Calculated properties

1. gaseous Ge(Me-amd)2⁻, doublet, rearranged, anion of: bis(N,N'-dimethylacetamidinato)germanium: ωB97X-D3(BJ) (remark: the ion is at best metastable) Hirshfeld charge of the germanium atom 0.15 e, Hirshfeld N_α − N_β for the Ge atom 0.05